Formula  Symmetry  Functional  Remark  Result
La1 N1 P1 Ru2  Cmcm, #63  DFT (r2SCAN)  metallic, and in good metals electrons carry most of the heat  κel at 300 K from the Wiedemann–Franz relation 11 W m-1 K-1; Pugh ratio (K/G) 2.78; longitudinal sound velocity 5.92 km s⁻¹; transverse acoustic velocity 2.92 km s⁻¹; average sound speed v_avg 3.28 km s⁻¹; Debye temperature 394 K; minimum lattice thermal conductivity κ_min 1.1 W m-1 K-1
Si1 Ta1 Zr1  I4/mmm, #139  DFT (r2SCAN)  metallic, and in good metals electrons carry most of the heat  κel at 300 K from the Wiedemann–Franz relation 40 W m-1 K-1; Pugh ratio (K/G) 2.19; longitudinal sound velocity 5.33 km s⁻¹; transverse acoustic velocity 2.84 km s⁻¹; average sound speed v_avg 3.17 km s⁻¹; Debye temperature 359 K; minimum lattice thermal conductivity κ_min 0.89 W m-1 K-1
C3 Nb2 Ta2  C2/m, #12  DFT (r2SCAN)  metallic, and in good metals electrons carry most of the heat  carrier thermal conductivity LσT at 300 K calculated with PBEsol 37 W m-1 K-1; Pugh ratio (K/G) 1.70; longitudinal sound velocity 6.55 km s⁻¹; transverse acoustic velocity 3.76 km s⁻¹; average sound speed v_avg 4.17 km s⁻¹; Debye temperature 536 K; minimum lattice thermal conductivity κ_min 1.5 W m-1 K-1
Al2 N2 Ta1 Ti3  P3m1, #156  DFT (r2SCAN)  metallic, and in good metals electrons carry most of the heat  κel at 300 K from the Wiedemann–Franz relation 29 W m-1 K-1; Pugh ratio (K/G) 1.44; longitudinal sound velocity 7.42 km s⁻¹; transverse acoustic velocity 4.46 km s⁻¹; average sound speed v_avg 4.93 km s⁻¹; Debye temperature 621 K; minimum lattice thermal conductivity κ_min 1.6 W m-1 K-1
Rh3 S2 Tl2  R-3m, #166  DFT (r2SCAN)  metallic, and in good metals electrons carry most of the heat  κel at 300 K from the Wiedemann–Franz relation 8.1 W m-1 K-1; Pugh ratio (K/G) 2.11; longitudinal sound velocity 3.93 km s⁻¹; transverse acoustic velocity 2.12 km s⁻¹; average sound speed v_avg 2.37 km s⁻¹; Debye temperature 265 K; minimum lattice thermal conductivity κ_min 0.64 W m-1 K-1
TiCu4Ag  F-43m  DFT (r2SCAN)  metallic, and in good metals electrons carry most of the heat  κel at 300 K from the Wiedemann–Franz relation 13 W m-1 K-1; Pugh ratio (K/G) 2.23; longitudinal sound velocity 5.32 km s⁻¹; transverse acoustic velocity 2.82 km s⁻¹; average sound speed v_avg 3.15 km s⁻¹; Debye temperature 397 K; minimum lattice thermal conductivity κ_min 1.1 W m-1 K-1
Ba5Al5Pb  P-6m2  DFT (r2SCAN)  metallic, and in good metals electrons carry most of the heat  κel at 300 K from the Wiedemann–Franz relation 9.0 W m-1 K-1; Pugh ratio (K/G) 1.55; longitudinal sound velocity 3.51 km s⁻¹; transverse acoustic velocity 2.07 km s⁻¹; average sound speed v_avg 2.29 km s⁻¹; Debye temperature 213 K; minimum lattice thermal conductivity κ_min 0.42 W m-1 K-1
In1 Mg2 N1  P63/mmc, #194  DFT (r2SCAN)  metallic, and in good metals electrons carry most of the heat  κel at 300 K from the Wiedemann–Franz relation 18 W m-1 K-1; Pugh ratio (K/G) 2.90; longitudinal sound velocity 4.71 km s⁻¹; transverse acoustic velocity 2.29 km s⁻¹; average sound speed v_avg 2.57 km s⁻¹; Debye temperature 298 K; minimum lattice thermal conductivity κ_min 0.78 W m-1 K-1
Ga3 V1 Zn3  R-3m, #166  DFT (r2SCAN)  metallic, and in good metals electrons carry most of the heat  κel at 300 K from the Wiedemann–Franz relation 48 W m-1 K-1; Pugh ratio (K/G) 1.65; longitudinal sound velocity 5.23 km s⁻¹; transverse acoustic velocity 3.03 km s⁻¹; average sound speed v_avg 3.37 km s⁻¹; Debye temperature 402 K; minimum lattice thermal conductivity κ_min 1.0 W m-1 K-1
Ir2PdZn4  I4/mmm  DFT (r2SCAN)  metallic, and in good metals electrons carry most of the heat  κel at 300 K from the Wiedemann–Franz relation 110 W m-1 K-1; Pugh ratio (K/G) 2.25; longitudinal sound velocity 4.80 km s⁻¹; transverse acoustic velocity 2.54 km s⁻¹; average sound speed v_avg 2.83 km s⁻¹; Debye temperature 342 K; minimum lattice thermal conductivity κ_min 0.90 W m-1 K-1
Au1 Ge1 Na1  Imm2, #44  DFT (r2SCAN)  metallic, and in good metals electrons carry most of the heat  κel at 300 K from the Wiedemann–Franz relation 39 W m-1 K-1; Pugh ratio (K/G) 2.50; longitudinal sound velocity 3.41 km s⁻¹; transverse acoustic velocity 1.74 km s⁻¹; average sound speed v_avg 1.95 km s⁻¹; Debye temperature 214 K; minimum lattice thermal conductivity κ_min 0.52 W m-1 K-1
Pt2Ga3  P-3m1  DFT (r2SCAN)  metallic, and in good metals electrons carry most of the heat  κel at 300 K from the Wiedemann–Franz relation 33 W m-1 K-1; Pugh ratio (K/G) 3.33; longitudinal sound velocity 4.18 km s⁻¹; transverse acoustic velocity 1.93 km s⁻¹; average sound speed v_avg 2.18 km s⁻¹; Debye temperature 256 K; minimum lattice thermal conductivity κ_min 0.69 W m-1 K-1
Au3 Cu1  P4/mmm, #123  DFT (r2SCAN)  metallic, and in good metals electrons carry most of the heat  κel at 300 K from the Wiedemann–Franz relation 230 W m-1 K-1; Pugh ratio (K/G) 6.56; longitudinal sound velocity 3.31 km s⁻¹; transverse acoustic velocity 1.18 km s⁻¹; average sound speed v_avg 1.34 km s⁻¹; Debye temperature 158 K; minimum lattice thermal conductivity κ_min 0.50 W m-1 K-1
S1 Zr3  Cmcm, #63  DFT (r2SCAN)  metallic, and in good metals electrons carry most of the heat  κel at 300 K from the Wiedemann–Franz relation 11 W m-1 K-1; Pugh ratio (K/G) 2.10; longitudinal sound velocity 5.58 km s⁻¹; transverse acoustic velocity 3.01 km s⁻¹; average sound speed v_avg 3.36 km s⁻¹; Debye temperature 371 K; minimum lattice thermal conductivity κ_min 0.89 W m-1 K-1
Mn1 Ni6 Zn1  P4/mmm, #123  DFT (r2SCAN)  metallic, and in good metals electrons carry most of the heat  carrier thermal conductivity LσT at 300 K calculated with PBEsol 110 W m-1 K-1; Pugh ratio (K/G) 2.13; longitudinal sound velocity 5.93 km s⁻¹; transverse acoustic velocity 3.19 km s⁻¹; average sound speed v_avg 3.56 km s⁻¹; Debye temperature 475 K; minimum lattice thermal conductivity κ_min 1.4 W m-1 K-1
PtZn2Al  P63/mmc  DFT (r2SCAN)  metallic, and in good metals electrons carry most of the heat  κel at 300 K from the Wiedemann–Franz relation 79 W m-1 K-1; Pugh ratio (K/G) 2.52; longitudinal sound velocity 4.69 km s⁻¹; transverse acoustic velocity 2.39 km s⁻¹; average sound speed v_avg 2.68 km s⁻¹; Debye temperature 320 K; minimum lattice thermal conductivity κ_min 0.85 W m-1 K-1